{"formula": "dangling bond on a silicon atom with two Si and one O nearest neighbors, in the vicinity of the interface of the Si(001)/SiO2/HfO2 stack", "case": "0.5 Å into the Si from interface 4, the lower (001) face of Si against SiO2, total charge 0, reaction: Si-H + NH3 → Si-NH2 + H2", "xc": "r²SCAN + harmonic transition-state theory", "remark": "one path at one site in one model; the products have a lower arrangement; only H's modes are counted; no tunnelling; not checked against measurements", "H/D KIE for the reverse step at 125 °C": 2.4, "H/D KIE for the reverse step at 400 °C": 2.2}
{"formula": "O vacancy near the interface of monoclinic HfO2 with its (001) face on amorphous SiO2", "case": "2.2 Å into the amorphous SiO2 from interface 1, total charge +1, reaction: among the atoms of Si-H-Si, a step that breaks Hf-O, Hf-O, Si-O, Si-O and Si-H and forms Si-Si and O-H", "xc": "r²SCAN + harmonic transition-state theory", "remark": "one path at one site in one model; a more direct path may be much lower; may include a change elsewhere in the stack; the products have a lower arrangement; only H's modes are counted; no tunnelling; not checked against measurements", "H/D KIE for the reverse step at 125 °C": 3.8, "H/D KIE for the reverse step at 400 °C": 2.4}